When a (010) surface slab of BeZnS2 (t_film ≈ 7 Å, surface ∥ parent {110}_cubic, outermost S → Te) is calculated with HSE06, the valence band maximum below the vacuum level is 5.71 eV. We ran r²SCAN on CsK3Hf4Te8 in R3m, no. 160 and found that its cell volume per atom is 32.1 Å^3/atom. When As_Bi (site 2 of 2) in Bi4V2O11 in P-1, no. 2 (substituted fraction x = 1/8) is calculated with HSE06, the unit-cell parameter a is 5.757 Å, the b is 5.800 Å, the c lattice constant is 8.200 Å, the avg. dopant–NN distance (7 neighbors) is 2.603 Å and the relative change in volume per atom is 0.483 %. We ran r²SCAN+rVV10 on Co_Mn in LaMnAl3 in R-3m, no. 166 (substituted fraction x = 1/7) and found that its mean density of states in a window of roughly ±0.4 eV centred on EF is 0.330 states/eV per atom. We ran HSE12s on the (101) ZrNbN surface in P4/nmm, no. 129 (slab thickness = 9.1 Å) and found that its mean density of states in a window of roughly ±0.2 eV centred on EF is 0.602 states/eV per atom. We ran HISS on a neutral P vacancy in a sheet of CaPS3 (40-atom cell) and found that its calculated energy of the lowest unoccupied state relative to the highest occupied state is 1.730 eV, its total spin magnetic moment of the cell is 1 Bohr magnetons and its highest spin magnetic moment among all atomic sites is 0.200 Bohr magnetons. We ran HSE06 on the (110) surface of SnGe3 in Pmm2 (3.5 Å film, hydrogen-capped) and found that its valence band maximum below the vacuum level is 6.19 eV. We ran rVV10 on a freestanding sheet of ZrS2Br2 in C2/m, no. 12 (2-layer stack) and found that its calculated band gap is 1.51 eV. We ran vdW-DF2 on Zn_Ga in K2LiGaAs2 in Cmce, no. 64 (substituted fraction x = 1/4) (remark: doubtful: it includes the strain energy of another functional's geometry) and found that its substitution energy is 0.39 eV. When a (110) surface slab of Ti3Sn (thickness of about 10 Å, with substitution of the outermost Sn by In) is calculated with LDA, the magnetic moment is 0.07 Bohr magnetons per atom. We ran GGA-PBEsol on HfIr3B4 in P-3, no. 147 and found that its mean density of states in a window of roughly ±0.4 eV centred on EF is 0.266 states/eV per atom. We ran rVV10 on SrCdAsI in R-3m and found that its electron effective mass m* is 0.11 m0. We ran vdW-DF3-opt2 on the (100) WTi3Mo2C6 surface in C2/m, no. 12 (slab thickness = 9.2 Å) and found that its electron work function is 4.29 eV. When WPt6Ag in P4/mmm, no. 123 is calculated with HSE06, the mean density of states in a window of roughly ±0.4 eV centred on EF is 0.483 states/eV per atom. We ran r²SCAN on a neutral Hg interstitial in CdHgZn3Te5 in P1 (30-atom cell) and found that its largest host-atom relaxation distance is 0.723 Å. When the (11-20) FrCrSe2 surface in R3m, no. 160 (slab thickness = 7.7 Å) is calculated with GGA-PBEsol, the calculated band gap is 0.00 eV. We ran HSE06 on the (110) Sc2RuCo surface in P4/mmm, no. 123 (slab thickness = 6.6 Å) and found that its calculated band gap is 0.00 eV. When Co6Pd in I4/mmm, no. 139 is calculated with PET-OMat-S (machine-learned potential), the formation energy per atom is 0.04 eV atom⁻¹. We ran HSE06 on V_H⁰ (site 1 of 2) in AgH2SO5 in P-1, no. 2 (36 atoms/cell) (remark: doubtful: the cells may be in different spin or electronic states, so their differences needn't come from the stated change) and found that its calculated maximum gap around the Fermi energy is 3.552 eV. When Cs3RbBr4F4 in Amm2, no. 38 is calculated with RS-DDH, the calculated band gap is 5.62 eV. We ran r²SCAN+rVV10 on Ag substituting for Ir in La2MnIr3 in R-3m (1 in 12) and found that its mean density of states in a window of roughly ±0.4 eV centred on EF is 0.649 states/eV per atom, its spin polarization around the Fermi energy is -6.37 %, its total spin magnetic moment of the cell is 14.04 Bohr magnetons and its highest spin magnetic moment among all atomic sites is 3.728 Bohr magnetons. When NbNi2Al in P4/mmm, no. 123 is calculated with MACE-MPA-0 (machine-learned potential) (remark: without LO-TO splitting), the highest Γ-point phonon frequency is 314 cm-1. We ran GGA-PBEsol on V_Sr⁰ (16-fold site) in Sr3PtPd8 in C2/m, no. 12 (36 atoms/cell) and found that its mean density of states in a window of roughly ±0.4 eV centred on EF is 0.678 states/eV per atom. We ran PET-OMat-S (machine-learned potential) on Te_Se (site 2 of 3) in La3MnGaSe7 in P63, no. 173 (substituted fraction x = 1/28) (remark: not the ground state) and found that its substitution energy is 0.79 eV. We ran HSE06 on a (100) surface slab of CuNiO2 (about 7 Å thick, orientation given in the ordered crystal's axes, with silver in place of the outermost copper) (remark: doubtful) and found that its highest spin magnetic moment among all atomic sites is 1.416 Bohr magnetons. When the (11-20) surface of Pt2AuZn7 in P3m1 (8.5 Å film) is calculated with HSE06, the calculated band gap is 0.00 eV. We ran HSE06 on the (001) SnGeO4 surface in C2/m, no. 12 (slab thickness = 14.8 Å) and found that its valence band maximum below the vacuum level is 9.49 eV. When Cd_Y (site 2 of 2) in CaY2ZrO6 in R3, no. 146 (substituted fraction x = 1/8) is calculated with HSE06 (remark: doubtful: it includes the strain energy of another functional's geometry), the substitution energy is 9.04 eV. When Ga3Al3PAs5 in Pmm2, no. 25 is calculated with DD-RSH-CAM, the calculated maximum gap around the Fermi energy is 2.026 eV and the calculated energy of the lowest unoccupied state relative to the highest occupied state is 2.026 eV. We ran LDA on Ga_B⁰ (site 1 of 3) in GaBP2 in Pm, no. 6 (24 atoms/cell) and found that its calculated maximum gap around the Fermi energy is 0.316 eV and its calculated energy of the lowest unoccupied state relative to the highest occupied state is 0.316 eV. We ran HSE06 on YAl2InN4 in P2/m, no. 10 and found that its highest Γ-point phonon frequency of the simulation cell is 676.1 cm-1. We ran r²SCAN on Cu_Ni in V7Ni in Im-3m, no. 229 (substituted fraction x = 1/4) and found that its mean density of states in a window of roughly ±0.4 eV centred on EF is 1.329 states/eV per atom.